Computed values

At the r2SCAN on a learned potential's geometries level, an added carbon atom in amorphous Ru80P20 (average over structural realizations) (remark: a learned potential made the glass; too high, as those sites weren't relaxed in DFT) shows a median energy of its other sites above the most stable of 1.53 eV.

According to r2SCAN on a learned potential's geometries, an extra Cl atom in amorphous Ru37Ta37N26 (mean over cells) (remark: a learned potential made the glass; too high, as those sites weren't relaxed in DFT) has a median energy of its other sites above the most stable of 3.44 eV.